Simulation summary

PBEsol predicts that NbAl (space group Fd-3m) has an electronic density of states near the Fermi level (within about 0.2 eV) of 0.841 states/eV per atom and a Fermi velocity averaged over the Fermi surface of 3.716 10⁵ m/s. HSE06 predicts that Li3Au3H4F2 (space group Cm) has a computed direct gap E_g,dir of 1.752 eV. PBEsol gives SnGe4 (space group Imma) ((100) biaxial strain, ε = -1.2%) a lowest zone-centre optic mode frequency (negative when imaginary) of 45.80 cm⁻¹. HSE06+D3(BJ) gives Li2ReCl6 (space group R-3) a formation enthalpy of -1.41 eV atom⁻¹. SG4 gives ZnLa3O (space group Pm-3m) a longitudinal acoustic velocity (polycrystalline average) of 4.171 km s⁻¹, a transverse sound velocity v_t of the polycrystalline aggregate of 2.337 km s⁻¹ and a θ_D from elastic constants of 267.8 K. PBEsol+D3 predicts that Ba4BiTe2Br (space group I4/mmm) (keeping the Sr4BiTe2Br lattice) has a lowest zone-centre optic mode frequency (negative when imaginary) of 27.55 cm⁻¹. r²SCAN gives Ba3MgO4 (space group R-3c) an atomic volume of 18.9 Å3/atom. PBEsol predicts that Na3SH (space group Pm-3m) has an effective mass of electrons of 0.36 m_e.